Computed values

Cl–H bond cleavage in adsorbed HCl on Ru(0001), leaving Cl* and H* | harmonic transition-state theory on r2SCAN+rVV10//rev-vdW-DF2 (remark: the same calculation in rev-vdW-DF2 missed its lab check on barriers; no saddle was found on the path) | log10 k_fwd (s⁻¹) at 200 °C 11.5 | log10 k_fwd (s⁻¹) at 300 °C 11.9 | log10 k_fwd (s⁻¹) at 400 °C 12.1 | log10 of the reverse reaction rate per site in s⁻¹ at unit coverages and 300 °C -5.7 | log10 of the reactive sticking probability at 300 °C 0.0